trigonal Bi2O2S (P-3m1, No. 164), -1% (0001) biaxial strain
functional: HSE06
remark: without LO-TO splitting
maximum zone-center phonon frequency (no LO-TO splitting): 391 1/cm

GeSSe (P-3m1), on the lattice of HfSSe
functional: optB88-vdW
remark: without LO-TO splitting
maximum zone-center phonon frequency (no LO-TO splitting): 320 1/cm

YbPd2Si2 (I4/mmm)
functional: r2SCAN
lowest ω_opt(Γ) (< 0 if imaginary): 98.71 1/cm

hexagonal niobium gold gallium carbide Nb4AuGaC2 (P-6m2, No. 187)
functional: HSE06
density of states within about 0.2 eV of the Fermi energy: 0.317 states/eV per atom